First-principles data

Task: estimate the r²SCAN result for In₂CrNiO₆ [P2₁/c].
Answer: net magnetic moment μ 0.40 μB per atom

Task: estimate the PBE result for YSiGeNbO₈ [I4̄m2].
Answer: hole effective mass m_h* harmonically averaged over directions 2.721 mₑ

Q: What does PBEsol give for AuIn [Pm3̄m]?
A: The average volume per atom is 20.1 A^3/atom.

Q: What does PBEsol give for defect chalcopyrite cadmium gallium telluride (-0.75% uniaxial strain along [001])?
A: The energy relative to the unstrained structure is 0.152 meV per atom and the σ_uniaxial (tensile > 0) is -0.188 GPa.

Q: What does mBJ give for MgCdZn4O6 [P2/m] (remark: doubtful)?
A: The hole effective mass m_h* harmonically averaged over directions is 0.887 mₑ.

Task: estimate the GFN1-xTB (tight binding) result for W2Mo2S7Se [P3m1] (-1% biaxial strain in the (0001) plane) (remark: doubtful: it relaxed to a cell whose proportions differ from the given one's by over 8%).
Answer: theoretical direct band gap 0.797 eV

In experiments on Na2SiO3 (Cmc21), the refractive index is 1.52 (298 K, solid).
Task: estimate the PBEsol result for Na2SiO3 [Cmc21].
Answer: frequency of the lowest Γ-point optical mode (negative values denote imaginary frequencies) 135.3 cm⁻¹, mean high-frequency relative permittivity 2.454 and n_∞ (orientational average) 1.567

Task: estimate the PBE result for BaAlGe [P-6m2] (+1.5% biaxial strain in the (0001) plane).
Answer: average volume per atom 29.3 A^3/atom

Q: What does MACE-MPA-0 (machine-learned potential) give for LiZn₇ [P6̄m2]?
A: The K_0 is 58 GPa.

Q: What does PBE give for La₃YO₆ [R3̄] (-2% biaxial strain in the (0001) plane)?
A: The CBM effective mass is 0.61 mₑ.

When GaP0.5As0.5 (alloy, F-43m) is measured, the smallest direct gap is 2.04 eV (polycrystal, 1e+17 carriers per cm³, 300 K, electroreflectance).
Task: estimate the HSE06 result for CuAu-ordered Ga₂AsP.
Answer: theoretical direct band gap 1.812 eV

Q: What does LDA give for a nanosheet of stannous selenide (+2.25% biaxial strain in its plane)?
A: The energy relative to the unstrained structure is 8.927 meV per atom and the mean in-plane stress (σ_xx + σ_yy)/2 (negative in compression) is 1.323 N/m.

Q: What does rigid-ion Morse (force field) give for SrBaZr₂O₆ [Fm3̄m] (remark: without LO-TO splitting)?
A: The highest optical phonon frequency at Γ is 954 cm⁻¹.

Task: estimate the PBEsol result for Na4Mn4PAs3 [Pmm2].
Answer: E_form -0.33 eV per atom

Task: estimate the r²SCAN result for Sr₂CrTiO₆ [Fm3̄m].
Answer: average volume per atom 11.6 A^3/atom

Q: What does PBE give for KGdIr₂S₆ [P4/mmm]?
A: The density of states N(E) averaged over approximately E_F ± 0.2 eV is 0.861 states/eV per atom and the spin polarization near E_F is 2.62 %.

Q: What does PBE+D3(BJ) give for W4SeS7 [R3m] (-0.5% biaxial strain in the (0001) plane)?
A: The average volume per atom is 17.6 A^3/atom.

Task: estimate the PBEsol result for Sc₂InAlN₄ [P2/m].
Answer: a-axis length 5.346 angstrom, b 3.154 angstrom, c-axis lattice parameter 5.465 angstrom, ρ 5.505 g/cc, mean nearest-neighbour (NN) spacing 2.176 angstrom and conventional unit-cell parameter β 109.6 degrees

Task: estimate the PBE result for Al₄PAs₃ [Cm].
Answer: hole effective mass m_h* harmonically averaged over directions 0.254 mₑ, VRH shear modulus G 41.58 GPa, aggregate Young's modulus Y (VRH) 104.4 GPa, ν_VRH 0.255 and Vickers hardness predicted by an empirical model 6.279 GPa

Task: estimate the SevenNet-l3i5 (machine-learned potential) result for TiYAl₂O₆ [P4/mmm].
Answer: E_form -2.72 eV per atom

Task: estimate the PBEsol result for Fe₂PtPd [Pmm2] (spins alternating (010) planes).
Answer: ρ 13.02 g/cc and mean nearest-neighbour (NN) spacing 2.563 angstrom

Task: estimate the rigid-ion Morse (force field) result for SrCaTi₂O₆ [I4̄2m] (-1.2% biaxial strain in the (001) plane).
Answer: average volume per atom 11.6 A^3/atom

Task: estimate the r²SCAN result for KCoFeF₆ [P321].
Answer: largest on-site spin moment 4.260 μB

Q: What does GFN1-xTB (tight binding) give for a sheet of WS2 (+4.8% biaxial strain in its plane)?
A: The theoretical bandgap energy is 1.06 eV.